compound, space group, theory, bulk modulus [GPa], observed
ilmenite-type MgGeO3, R-3, r2SCAN, 188, "bulk modulus = 187 GPa (ilmenite, cubic-anvil XRD)"